Simulation summary

orthorhombic Mn2Fe2Co (Fmmm) | DFT-PBEsol | minimum optical phonon frequency ω_min at the Γ point (imaginary modes negative) 70.27 cm^-1
rhombohedral MgPd6Ga8 (R-3) | SevenNet-l3i5 (machine-learned potential) | minimum optical phonon frequency ω_min at the Γ point (imaginary modes negative) 22.15 cm^-1
rhombohedral PtAu8Ag6 (R-3) | PET-OMAD-S (machine-learned potential) | minimum optical phonon frequency ω_min at the Γ point (imaginary modes negative) 20.78 cm^-1
tetragonal TiNb2Cu (P4mm) | DFT-PBEsol | minimum optical phonon frequency ω_min at the Γ point (imaginary modes negative) 129.5 cm^-1
trigonal NiAuAgIn2 (P3m1) | MACE-MPA-0 (machine-learned potential) | minimum optical phonon frequency ω_min at the Γ point (imaginary modes negative) 49.53 cm^-1
rhombohedral Cu4Al3 (R3m) | DFT-PBEsol | minimum optical phonon frequency ω_min at the Γ point (imaginary modes negative) 66.14 cm^-1
trigonal Hf2SnS6 (P-31m) | PET-OMat-S+D3(BJ) (machine-learned potential) | minimum optical phonon frequency ω_min at the Γ point (imaginary modes negative) 45.45 cm^-1
orthorhombic YGa4 (Imma) | DFT-PBEsol | minimum optical phonon frequency ω_min at the Γ point (imaginary modes negative) 63.58 cm^-1